Computed values

Within MACE-MPA-0 (machine-learned potential), rutile GeO2 (P42/mnm) (+3% biaxial strain in the (001) plane) is found to have an energy relative to the unstrained cell of 15.19 meV/atom and a mean in-plane stress, positive in tension of 7.623 GPa.
Within r2SCAN meta-GGA, A15 triniobium tin (Pm$\bar{3}$n, #223) ((001) biaxial strain, ε = +1.5%) (remark: doubtful) is found to have an energy relative to the unstrained cell of 1.089 meV/atom.